Computed values

* Ti$_{6}$MnP$_{2}$ [P$\bar{6}$2m]: PET-OMat-S (machine-learned potential) lowest optical-branch frequency at the BZ center (negative for an imaginary mode) 119.5 cm^-1
* K$_{2}$Cd$_{3}$SnP$_{4}$ [Cm]: PET-MAD-S 1.6+D3(BJ) (machine-learned potential) lowest optical-branch frequency at the BZ center (negative for an imaginary mode) 45.93 cm^-1
* Pt$_{3}$Ni$_{4}$ [Immm]: MEAM (force field) lowest optical-branch frequency at the BZ center (negative for an imaginary mode) 65.33 cm^-1
* Sc$_{4}$Pt$_{2}$CuZn [R$\bar{3}$m]: PBEsol lowest optical-branch frequency at the BZ center (negative for an imaginary mode) 58.85 cm^-1
* HfZrN$_{2}$O [I4mm]: PBEsol lowest optical-branch frequency at the BZ center (negative for an imaginary mode) 168.8 cm^-1
* Nb$_{4}$AuAlC$_{2}$ [P$\bar{6}$m2]: PBEsol lowest optical-branch frequency at the BZ center (negative for an imaginary mode) 72.88 cm^-1
* MgAuAg$_{3}$ [Cmcm]: EAM (force field) (remark: doubtful: it relaxed to a cell whose proportions differ from the given one's by over 8%) lowest optical-branch frequency at the BZ center (negative for an imaginary mode) 60.25 cm^-1
* BaSrTe2 [R3m]: PET-MAD-S 1.6 (machine-learned potential) lowest optical-branch frequency at the BZ center (negative for an imaginary mode) 75.07 cm^-1
* YPtAg$_{2}$ [I4/mmm]: PBEsol lowest optical-branch frequency at the BZ center (negative for an imaginary mode) 89.57 cm^-1
* Sr$_{6}$Sb$_{3}$O$_{2}$ [I4/mmm]: PBEsol lowest optical-branch frequency at the BZ center (negative for an imaginary mode) 39.54 cm^-1
* KAlS$_{2}$ [C2/c]: PBEsol lowest optical-branch frequency at the BZ center (negative for an imaginary mode) 22.39 cm^-1
* Sn2Ge3Se2Te3 [R3m]: MACE-MPA-0 (machine-learned potential) lowest optical-branch frequency at the BZ center (negative for an imaginary mode) 27.37 cm^-1